[DFT (PBE)] ScInAl4N6 [Cm] (remark: doubtful: it includes the strain energy of another functional's geometry): energy relative to the composition-weighted average of InAl2N3 and ScAl2N3 in their Cm forms = 0.773 meV per atom